First-principles data

According to HSE06 ΔSCF on r²SCAN+rVV10 geometries, an O atom (in C2F3O2; bonded to C, and to In of the surface; one of 2 alike) of the adsorbed product of the step OH* + CF3COOH → O2CCF3* + H2O on hydroxylated bixbyite In2O3(111), with 3.4 bridging OH per nm² (coverage 0.56 per nm²) (remark: not checked against measurements; the product may have lower forms) has a core-level O 1s binding-energy shift (relative to O bonded to C in gaseous CF3COOH) of -2.82 eV. At the r²SCAN ΔSCF level, an O atom (neighbours Zn at 2.00 Å (which has 5 O), In at 2.09 Å (6 O), In at 2.12 Å (6 O); 2.66 Å from the defect) at an O vacancy (charge +2; the missing O was bonded to 4 In; nearest metals In at 2.0 Å, In at 2.5 Å, In at 2.9 Å, In at 3.0 Å and Zn at 3.2 Å) in amorphous In-Zn oxide (In:Zn = 5:1) (remark: not checked against measurements; a learned potential made the glass; includes a lasting rearrangement of the glass; without the cell's charged background, about 0.2 eV higher per unit of positive charge) shows a core-level O 1s binding-energy shift (relative to its element's mean in the defect-free film) of -0.76 eV. According to LAK ΔSCF on r²SCAN geometries, an O atom (of a hydroxyl; neighbours Ga at 2.02 Å (which has 4 O), Zn at 2.03 Å (4 O), Zn at 2.24 Å (5 O); H at 0.970 Å; 0.97 Å from the defect) at an O vacancy holding two H (charge +2; as one H on metal and a hydroxyl; the missing O was bonded to 1 Ga and 3 Zn; nearest metals Ga at 1.7 Å, Zn at 2.3 Å, Zn at 2.8 Å, Zn at 3.0 Å and Zn at 3.4 Å) in Ga-Zn-O in the amorphous phase (Ga:Zn at. ratio 1:2) (remark: a learned potential made the glass; without the cell's charged background, about 0.2 eV higher per unit of positive charge) has a core-level O 1s binding-energy shift (relative to its element's mean in the defect-free film) of 2.28 eV. At the r²SCAN ΔSCF level, an O atom (neighbours Zn at 1.95 Å (which has 4 O), In at 2.01 Å (6 O), In at 2.06 Å (6 O); 2.41 Å from the defect) at an O vacancy with one H 3.6 Å away (charge -1; as H on metal; the missing O was bonded to 3 In and 1 Ga; the metals nearest to the vacant site are Zn at 1.5 Å, Ga at 1.6 Å, In at 2.5 Å, Zn at 2.8 Å and Zn at 3.5 Å) in amorphous In-Ga-Zn-O (In:Ga:Zn = 3:1:2) (remark: not checked against measurements; a learned potential made the glass; it may ionize in a larger cell; metals trap two of the electrons, and in HSE06 such forms are almost never as stable as charge +1; without the cell's charged background, about 0.2 eV higher per unit of positive charge) shows a core-level O 1s binding-energy shift (relative to its element's mean in the defect-free film) of -0.96 eV. According to r²SCAN ΔSCF, an O atom (neighbours In at 2.09 Å (which has 5 O), In at 2.15 Å (6 O), In at 2.15 Å (6 O); 3.99 Å from the defect) at interstitial H (charge -1; as H on metal; nearest metals Ga at 1.6 Å, Ga at 2.9 Å, In at 2.9 Å, In at 3.0 Å and Ga at 3.2 Å) in amorphous In-Ga oxide (In:Ga = 3:1) (remark: not checked against measurements; a learned potential made the glass; usually not the lowest form at this charge; without the cell's charged background, about 0.2 eV higher per unit of positive charge) has a core-level O 1s binding-energy shift (relative to its element's mean in the defect-free film) of -0.48 eV. At the PBEsol ΔSCF on r²SCAN geometries level, the barium-nitrogen pair (Ba_Hf–N_O) in m-HfO2 (charge +3, on the O site with 3 Hf at 2.04 to 2.14 Å, atom: O with 1 N at 1.26 Å, 2 Hf at 2.21 to 2.66 Å and 1 Ba at 2.50 Å, 1.3 Å from the defect) (remark: such values missed their lab check; less sure, as charge may have moved towards the hole) shows a core-level O 1s binding-energy shift (relative to the same site in the perfect crystal) of 4.27 eV and a core-level O 1s binding-energy shift (relative to the mean over O's sites in the perfect crystal) of 4.03 eV. According to LAK ΔSCF on r²SCAN geometries, an O atom (neighbours Ga at 1.82 Å (which has 4 O), Zn at 1.95 Å (4 O), Ga at 1.98 Å (5 O)) in amorphous In-Ga-Zn-O (In:Ga:Zn = 3:2:1) (defect-free, quenched sample 6) (remark: not checked against measurements; a learned potential made the glass) has a core-level O 1s binding-energy shift (relative to its element's mean in the defect-free film) of 0.20 eV. According to r²SCAN ΔSCF on HSE06 geometries, an O atom (bonded to 3 Hf at 2.06 to 2.26 Å; 4.0 Å from the defect's centre; 3.0 Å into the amorphous HfO2 from the interface) at a Ge dangling bond (backed by three Ge) with added Cl (charge 0; 0.2 Å into the amorphous HfO2 from the interface) in a stack of HfO2 layer on the (001) surface of germanium (remark: atoms' shifts narrowly missed their lab check; one small model of the interface; includes a wider rearrangement of the stack) has a core-level O 1s binding-energy shift (relative to the same atom without the defect) of -0.29 eV. According to r²SCAN ΔSCF on HSE06 geometries, an O atom (bonded to 1 Si at 1.60 Å and 1 Ga at 1.83 Å with an angle of 124°; 3.6 Å from the defect's centre; 0.7 Å into the amorphous SiO2 from the interface) at an N vacancy with added 2 H (charge +1; 0.3 Å into the amorphous SiO2 from the interface) in a stack of SiO2 on GaN(1-100) (remark: atoms' shifts narrowly missed their lab check; one small model of the interface; atoms move off their sites; a lower structure may be missing) has a core-level O 1s binding-energy shift (relative to the same atom without the defect) of 0.43 eV. According to r²SCAN ΔSCF on HSE06 geometries, an O atom (bonded to 1 C at 1.45 Å and 1 Si at 1.68 Å with an angle of 118°; 2.3 Å from the defect's centre; 0.5 Å into the amorphous SiO2 from the interface) at an O vacancy (charge 0; 0.6 Å into the amorphous SiO2 from the interface) in a stack of SiO2/4H-SiC(11-20) interface (remark: atoms' shifts narrowly missed their lab check; one small model of the interface) has a core-level O 1s binding-energy shift (relative to the mean line inside the amorphous SiO2 without the defect) of -0.98 eV. According to r²SCAN ΔSCF, the O atom (of those within 4 Å) whose 1s level changes most at an O vacancy holding one H (charge +1) in amorphous In-Ga-Zn oxide (In:Ga:Zn = 1:1:2) (remark: not checked against measurements; a learned potential made the glass; without the cell's charged background, about 0.2 eV higher per unit of positive charge; some sites include a lasting rearrangement of the glass) has a core-level O 1s binding-energy shift (relative to its element's mean in the defect-free film, mean over 24 sites) of 0.29 eV, a core-level O 1s binding-energy shift (relative to its element's mean in the defect-free film, lowest of 24 sites) of -0.93 eV, a core-level O 1s binding-energy shift (relative to its element's mean in the defect-free film, highest of 24 sites) of 1.15 eV, a core-level O 1s binding-energy shift (relative to its element's mean in the defect-free film, mean over the 3 sites where it's bonded to 1 Ga and 2 Zn) of 0.08 eV, a core-level O 1s binding-energy shift (relative to its element's mean in the defect-free film, mean over the 3 sites where it's bonded to 1 Ga and 3 Zn) of 0.86 eV and a core-level O 1s binding-energy shift (relative to its element's mean in the defect-free film, mean over the 3 sites where it's bonded to 1 In and 2 Ga) of 0.51 eV. According to HSE06 ΔSCF, an O atom (bonded to 3 Hf at 2.04 to 2.26 Å; 4.1 Å from the defect's centre; 4.2 Å into the amorphous HfO2 from the interface) at an O vacancy (charge +2; 0.5 Å into the amorphous HfO2 from the interface) in a stack of amorphous HfO2 on an amorphous Al2O3 substrate (remark: atoms' shifts narrowly missed their lab check; one small model of the interface; includes a wider rearrangement of the stack; atoms move off their sites) has a core-level O 1s binding-energy shift (relative to the mean line inside the amorphous HfO2 without the defect) of 0.64 eV. According to LAK ΔSCF on r²SCAN geometries, an O atom (bonded to 1 Si at 1.62 Å and 1 Ru at 1.98 Å with an angle of 117°; 3.2 Å from the defect's centre; 1.9 Å into the amorphous SiO2 from the electrode's outer plane) at Si on Ru's site (in the electrode's outer plane) in a stack of amorphous SiO2 capacitor with Ru(0001) electrodes and 1.1 excess O atoms per nm² (remark: atoms' shifts narrowly missed their lab check; one small model of the interface; the shift's zero is unsure by a few tenths of an eV) has a core-level O 1s binding-energy shift (relative to the mean line 3 to 5.5 Å from the metal in the amorphous SiO2 without the defect) of -2.95 eV. According to LAK ΔSCF on r²SCAN geometries, an O atom (bonded to 2 Zr at 2.06 to 2.49 Å and 2 Hf at 2.16 to 2.23 Å; 2.3 Å from the defect's centre; 4.3 Å into the orthorhombic Hf0.5Zr0.5O2 from the electrode's outer plane that the polarization points towards) at an O vacancy (2.1 Å into the orthorhombic Hf0.5Zr0.5O2 from the electrode's outer plane that the polarization points towards) in a stack of orthorhombic Hf0.5Zr0.5O2 between W(001) electrodes with 6.0 more O per nm² (remark: atoms' shifts narrowly missed their lab check; one small model of the interface; the stack has a lower, rebuilt form) has a core-level O 1s binding-energy shift (relative to the same atom without the defect) of 0.55 eV. At the HSE06 ΔSCF on r²SCAN geometries level, Al on Si's site next to interstitial H in HfSiO4 [I41/amd] (charge 0, atom: O with 1 Al at 1.71 Å and 2 Hf at 2.03 to 2.19 Å, 1.7 Å from the defect) (remark: such values missed their lab check) shows a core-level O 1s binding-energy shift (relative to the perfect crystal) of -0.86 eV. According to r²SCAN ΔSCF, an O atom (neighbours Ga at 1.83 Å (which has 4 O), Zn at 1.97 Å (4 O), Zn at 2.07 Å (4 O), Zn at 2.31 Å (4 O)) in Ga-Zn-O in the amorphous phase (Ga:Zn at. ratio 1:1) (defect-free, quenched sample 3) (remark: not checked against measurements; a learned potential made the glass) has a core-level O 1s binding-energy shift (relative to its element's mean in the defect-free film) of -0.25 eV. At the LAK ΔSCF on r²SCAN geometries level, an O atom (neighbours Ga at 1.81 Å (which has 4 O), Ga at 1.91 Å (5 O), Zn at 1.93 Å (4 O); 3.1 Å from the defect) at interstitial H (charge -1; as H on metal; nearest metals Ga at 1.6 Å, Zn at 1.8 Å, Zn at 3.0 Å, Ga at 3.4 Å and Ga at 3.4 Å) in amorphous Ga-Zn oxide (Ga:Zn = 2:1) (remark: not checked against measurements; a learned potential made the glass; usually not the lowest form at this charge; without the cell's charged background, about 0.2 eV higher per unit of positive charge) shows a core-level O 1s binding-energy shift (relative to its element's mean in the defect-free film) of -0.39 eV. At the LAK ΔSCF on r²SCAN geometries level, an O atom (neighbours Zn at 1.93 Å (which has 5 O), Zn at 1.95 Å (4 O), Ga at 2.05 Å (5 O), In at 2.47 Å (4 O); 3.47 Å from the defect) at an O vacancy (charge 0; the missing O was bonded to 1 In, 1 Ga and 1 Zn; nearest metals Ga at 1.5 Å, In at 1.8 Å, Zn at 2.5 Å, Ga at 3.3 Å and Ga at 3.5 Å) in amorphous In-Ga-Zn-O (In:Ga:Zn = 1:4:1) (remark: not checked against measurements; a learned potential made the glass) shows a core-level O 1s binding-energy shift (relative to its element's mean in the defect-free film) of -0.79 eV. At the HSE06 ΔSCF on r²SCAN geometries level, an O atom (neighbours Zn at 1.97 Å (which has 4 O), Zn at 1.98 Å (4 O), Zn at 1.99 Å (5 O), In at 2.20 Å (5 O); 2.56 Å from the defect) at interstitial H (charge -1; as H on metal; nearest metals Zn at 1.8 Å, In at 1.9 Å, In at 2.3 Å, Zn at 2.8 Å and Zn at 3.2 Å) in In-Zn-O in the amorphous phase (In:Zn at. ratio 1:2) (remark: not checked against measurements; a learned potential made the glass; usually not the lowest form at this charge; includes a lasting rearrangement of the glass; without the cell's charged background, about 0.2 eV higher per unit of positive charge) shows a core-level O 1s binding-energy shift (relative to its element's mean in the defect-free film) of -0.02 eV. At the PBEsol ΔSCF on r²SCAN+rVV10 geometries level, an O atom (in C5H2F6O2; bonded to H and C; accepting an H bond from N, donating an H bond to O) of reacted hexafluoroacetylacetone (enol) (inserted into a surface Si-Si bond) on Si(100)-(2×1):H,NH2 with one of each on every dimer and all NH2 along the same edge of the row (coverage 0.85 per nm²) (remark: not checked against measurements; other products may be lower) shows a core-level O 1s binding-energy shift (relative to O bonded to H and C in gaseous Hhfac) of -2.54 eV. According to r²SCAN ΔSCF on r²SCAN+rVV10 geometries, an O atom (bonded to Mo, and to C of the surface) of intact adsorbed MoO2Cl2 on clean diamond(100)-(2×1) surface with symmetric dimers (coverage 0.99 per nm²) (remark: not checked against measurements; partly dissociated, with a bond stretched by over 18%) has a core-level O 1s binding-energy shift (relative to O bonded to Mo in gaseous MoO2Cl2) of -1.40 eV, an initial-state part of the O 1s shift (relative to O bonded to Mo in gaseous MoO2Cl2) of -0.15 eV and a final-state (screening) part of the O 1s shift (relative to O bonded to Mo in gaseous MoO2Cl2) of -1.25 eV. According to HSE06 ΔSCF, an O atom (bonded to 2 Zr at 1.97 to 2.00 Å with an angle of 142°; 5.4 Å from the defect's centre; 5.1 Å into the amorphous ZrO2 from the other interface) at an O vacancy (charge 0; 1.8 Å into the amorphous ZrO2 from the interface) in a stack of amorphous ZrO2 on an amorphous Al2O3 substrate (remark: atoms' shifts narrowly missed their lab check; one small model of the interface) has a core-level O 1s binding-energy shift (relative to the mean line inside the amorphous ZrO2 without the defect) of -0.42 eV. According to LAK ΔSCF on r²SCAN geometries, an O atom (neighbours Ga at 1.87 Å (which has 4 O), Ga at 1.98 Å (4 O), Ga at 1.99 Å (4 O), In at 2.28 Å (6 O); H at 2.28 Å; 2.28 Å from the defect) at an O vacancy holding two H (charge 0; as two H on metals; the missing O was bonded to 3 Ga; nearest metals Ga at 2.0 Å, Ga at 2.1 Å, Ga at 2.5 Å, Ga at 3.4 Å and In at 3.5 Å) in In-Ga-O in the amorphous phase (In:Ga at. ratio 1:5) (remark: not checked against measurements; a learned potential made the glass) has a core-level O 1s binding-energy shift (relative to its element's mean in the defect-free film) of 0.33 eV. According to PBEsol ΔSCF on HSE06 geometries, an O atom (bonded to 1 Si at 1.63 Å and 1 Zr at 1.94 Å with an angle of 130°; 3.1 Å from the defect's centre; 2.2 Å into the amorphous SiO2 from the SiO2/Hf0.5Zr0.5O2 interface nearest the channel's lower face) at interstitial H (charge -1; 2.5 Å into the amorphous SiO2 from the SiO2/Hf0.5Zr0.5O2 interface nearest the channel's lower face) in a stack of Hf0.5Zr0.5O2/SiO2 gate stack on Si(001) (remark: atoms' shifts narrowly missed their lab check; one small model of the interface; atoms move off their sites; a final state kept from drawing electrons into an empty level) has a core-level O 1s binding-energy shift (relative to the same atom without the defect) of 0.07 eV, an initial-state part of the O 1s shift (relative to the same atom without the defect) of 0.10 eV and a final-state (screening) part of the O 1s shift (relative to the same atom without the defect) of -0.03 eV.